compound; space group; method; lowest optical phonon at the zone centre (negative if imaginary) [cm⁻¹]
Rh3Cu6InSn2; C2/m; DFT (PBEsol); 75.91